When a (010)-oriented surface of Ba$_{2}$GaSnAs (barium gallium tin arsenide) (P2$_{1}$/m, monoclinic) (9.2-Å-thick slab) is calculated with GGA-PBEsol, the surface energy is 0.7 J/m2.
We ran GGA-PBEsol on a (101)-oriented surface of AgAl$_{4}$ intermetallic (I4/mmm, tetragonal) (8.5-Å-thick slab) and found that its surface energy is 1.1 J/m2.
We ran PET-OMat-S (machine-learned potential) on the (100) surface of Hf2Ta3VC6 (C2/m) (14.1 Å film) and found that its surface energy is 3.1 J/m2.
When a (110)-oriented surface of LiCdBO$_{3}$ (P$\bar{1}$, triclinic) (8.8-Å-thick slab) is calculated with HSEsol (remark: doubtful: it includes the strain energy of another functional's geometry), the surface energy is 1.0 J/m2.
We ran r2SCAN+SOC on a (010)-oriented surface of ScHfAu$_{4}$ intermetallic (C2/m, monoclinic) (3.5-Å-thick slab) (remark: doubtful: it includes the strain energy of another functional's geometry) and found that its surface energy is 1.7 J/m2.
We ran PET-MAD-S 1.6 (machine-learned potential) on a (100)-oriented surface of Cs$_{2}$PbCl$_{2}$At$_{2}$ (I4/mmm, tetragonal) (14.1-Å-thick slab) and found that its surface energy is 0.2 J/m2.
When a (100)-oriented surface of Cs$_{2}$RuO$_{2}$Cl$_{4}$ (I4/mmm, tetragonal) (10.9-Å-thick slab) is calculated with PET-MAD-S 1.6 (machine-learned potential), the surface energy is 0.1 J/m2.
We ran r2SCAN meta-GGA on a (100)-oriented surface of MgHg$_{4}$STe$_{4}$ (Imm2, orthorhombic) (9.1-Å-thick slab) and found that its surface energy is 0.2 J/m2.
We ran r2SCAN meta-GGA on a (001)-oriented surface of FePt$_{2}$Ni$_{6}$ intermetallic (C2/m, monoclinic) (14.4-Å-thick slab) and found that its surface energy is 2.3 J/m2.
When the (110) surface of WCo2Al (P4/mmm) (7.6 Å film) is calculated with DFT-LDA (remark: doubtful: it includes the strain energy of another functional's geometry), the surface energy is 3.2 J/m2.
We ran rev-vdW-DF2 on a (001)-oriented surface of KLiCu$_{2}$Cl$_{4}$ (potassium lithium copper chloride) (I222, orthorhombic) (12.0-Å-thick slab) (remark: doubtful: it includes the strain energy of another functional's geometry) and found that its surface energy is 0.2 J/m2.
We ran GGA-PBEsol on a (10$\bar{1}$0)-oriented surface of BaGdO$_{3}$ (barium gadolinium oxide) (R$\bar{3}$c, rhombohedral) (3.6-Å-thick slab) (remark: doubtful: the cells may differ in a second way, such as a distortion that only some of them made, so their differences needn't come from the stated change) and found that its surface energy is 0.7 J/m2.